compound	space group	method	result
Na2MgZrSe4	#10	MACE-MPA-0 (machine-learned potential)	shear modulus (VRH average) 24.84 GPa; Young's modulus (Voigt–Reuss–Hill average) 62.07 GPa; polycrystalline Poisson's ratio ν (Hill average) 0.249; longitudinal sound speed in the polycrystalline material 4.214 km s⁻¹; v_t (polycrystal) 2.434 km s⁻¹; Debye temperature from elastic constants 280.3 K
Mg5ZnGeO8	#71	rigid-ion Morse (force field)	shear modulus (VRH average) 87.08 GPa; Young's modulus (Voigt–Reuss–Hill average) 218.7 GPa; maximum zone-centre vibrational frequency of the computational cell 807.6 cm^-1; energy of mixing ΔE_mix (reference states: Mg6GeO8 and Zn6GeO8, both in space group Fm-3m) 0.716 meV per atom; polycrystalline Poisson's ratio ν (Hill average) 0.256; longitudinal sound speed in the polycrystalline material 7.895 km s⁻¹
K2LiAgSe2	#115	PBEsol	shear modulus (VRH average) 15.63 GPa; Young's modulus (Voigt–Reuss–Hill average) 39.78 GPa; energy of mixing ΔE_mix (reference states: KAgSe and KLiSe, both in space group P4/nmm) -11.04 meV per atom; polycrystalline Poisson's ratio ν (Hill average) 0.273; longitudinal sound speed in the polycrystalline material 3.563 km s⁻¹; v_t (polycrystal) 1.991 km s⁻¹
Cu4TlIn3Te8	#5	SevenNet-l3i5 (machine-learned potential)	shear modulus (VRH average) 15.77 GPa; Young's modulus (Voigt–Reuss–Hill average) 42.17 GPa; maximum zone-centre vibrational frequency of the computational cell 166.8 cm^-1; energy of mixing ΔE_mix (reference states: CuInTe2 and CuTlTe2, both in space group I-42d) -2.468 meV per atom; polycrystalline Poisson's ratio ν (Hill average) 0.337; longitudinal sound speed in the polycrystalline material 3.269 km s⁻¹
InGa3Al2P3Sb2As	#1	PET-OMat-S (machine-learned potential)	shear modulus (VRH average) 32.56 GPa; Young's modulus (Voigt–Reuss–Hill average) 82.11 GPa; maximum zone-centre vibrational frequency of the computational cell 360.2 cm^-1; energy of mixing ΔE_mix (reference states: In4Al2P3Sb2As and Ga4Al2P3Sb2As, both in space group R3) 12.69 meV per atom; polycrystalline Poisson's ratio ν (Hill average) 0.261; empirical-model Hv 4.917 GPa
BaScAuS3	#63	PET-MAD-S 1.6 (machine-learned potential)	shear modulus (VRH average) 31.06 GPa; Young's modulus (Voigt–Reuss–Hill average) 78.62 GPa; polycrystalline Poisson's ratio ν (Hill average) 0.266; longitudinal sound speed in the polycrystalline material 4.101 km s⁻¹; v_t (polycrystal) 2.317 km s⁻¹; Debye temperature from elastic constants 270.8 K
RhPt2Al4	R-3m	PET-OMat-S (machine-learned potential)	shear modulus (VRH average) 81.80 GPa; Young's modulus (Voigt–Reuss–Hill average) 209.3 GPa; elastic stiffness c11 272.2 GPa; elastic stiffness c12 108.3 GPa; elastic stiffness c13 100.5 GPa; elastic stiffness c33 262.4 GPa
ordered Mg0.75Hg0.25Te	#215	r2SCAN	shear modulus (VRH average) 13.67 GPa; Young's modulus (Voigt–Reuss–Hill average) 36.64 GPa; elastic stiffness c11 49.21 GPa; elastic stiffness c12 32.84 GPa; elastic stiffness c44 19.26 GPa; polycrystalline Poisson's ratio ν (Hill average) 0.341